Sc2Ti2Ge2N in I4/mmm, (100) surface, 10.0 Å film | DFT (PBEsol) | surface energy σ 1.79 J/m2
La4InSnGe4 in P4/m, no. 83 | MS2 | electronic DOS in a window of about ±0.4 eV centered on the Fermi energy 0.451 states/eV per atom
Ti4Ge2AlPb in P2/m, no. 10 | BEEF-vdW | electronic DOS in a window of about ±0.4 eV centered on the Fermi energy 0.606 states/eV per atom
chalcopyrite ZnGeP2, W replacing Ge, 1 in every 10 substituted | DFT (r2SCAN) | a 5.440 Å | lattice parameter c 10.80 Å | ⟨d⟩ from the doped site to its 4 NNs 2.314 Å | change in cell volume per atom 0.396 %
SrIrZnO5 in C2/c | HSEsol | maximum site-projected spin moment 1.371 Bohr magnetons
AlSiP3 in Pnma, As substituting for P (2-fold site), 1 in 24 | hybrid DFT (HSE06) | a 5.875 Å | length of lattice vector b 9.875 Å | lattice parameter c 6.105 Å | ⟨d⟩ from the doped site to its 2 NNs 2.348 Å | change in cell volume per atom 0.472 %
NbVAu10 in C2/m | DFT-LDA (remark: not the ground state) | electronic DOS in a window of about ±0.4 eV centered on the Fermi energy 0.811 states/eV per atom | spin polarisation near the Fermi level 20.94 % | maximum site-projected spin moment 2.155 Bohr magnetons
Ag2Cu7(11-20) slab in P-31m, no. 162, film thickness 4.6 Å | hybrid DFT (HSE06) (remark: doubtful: it includes the strain energy of another functional's geometry) | surface energy σ 1.24 J/m2